TiAl3 (#139), with the lattice vectors of CrAl3 by MACE-MPA-0 (machine-learned potential) -> maximum phonon frequency at Γ (simulation cell) 409.8 1/cm
AgCoSe2 (#12) by r2SCAN -> maximum phonon frequency at Γ (simulation cell) 313.9 1/cm
ordered Hg0.2Zn0.8Te0.8S0.2 (#82) by PBEsol -> maximum phonon frequency at Γ (simulation cell) 282.7 1/cm, excess enthalpy over a mechanical mixture of I-4 HgZn4S5 and I-4 HgZn4Te5 11.88 meV atom⁻¹, hole effective mass mh* harmonically averaged over directions 0.187 m0
MnFeNi4 (#47) by MACE-MPA-0 (machine-learned potential) -> maximum phonon frequency at Γ (simulation cell) 265.0 1/cm
Cs3KCu3Ag (Pmm2) by PBEsol -> maximum phonon frequency at Γ (simulation cell) 242.4 1/cm, excess enthalpy over a mechanical mixture of Pmm2 Cs4Cu3Ag and Pmm2 K4Cu3Ag 8.226 meV atom⁻¹
BeAgAuSiS4 (I-4) by PBEsol -> maximum phonon frequency at Γ (simulation cell) 521.8 1/cm
CoNb (#123) by PET-OMat-S (machine-learned potential) -> maximum phonon frequency at Γ (simulation cell) 256.2 1/cm
LuSc2InGaN5 (#44) by PBEsol -> maximum phonon frequency at Γ (simulation cell) 637.7 1/cm
HfZrTiSe5S (#8) by r2SCAN+D3(BJ) -> maximum phonon frequency at Γ (simulation cell) 314.8 1/cm
ordered InAlTe1.5S1.5 (#8) by rVV10 -> maximum phonon frequency at Γ (simulation cell) 403.9 1/cm
SrCd2As2O8 (#148) by r2SCAN -> maximum phonon frequency at Γ (simulation cell) 873.8 1/cm
NaZn2AlSe3S (#8) by r2SCAN -> maximum phonon frequency at Γ (simulation cell) 420.9 1/cm
HgTiO3 (#148) by HSE06 -> maximum phonon frequency at Γ (simulation cell) 681.6 1/cm
HfSnO4 (I41/amd) by r2SCAN+D3(BJ)-ATM -> maximum phonon frequency at Γ (simulation cell) 869.4 1/cm
V3GaN (#63) by PET-OMat-S (machine-learned potential) -> maximum phonon frequency at Γ (simulation cell) 632.1 1/cm
Bi3SbGe2O10 (#1) by r2SCAN -> maximum phonon frequency at Γ (simulation cell) 859.8 1/cm, excess enthalpy over a mechanical mixture of Cmc21 Bi2GeO5 and Cmc21 Sb2GeO5 3.250 meV atom⁻¹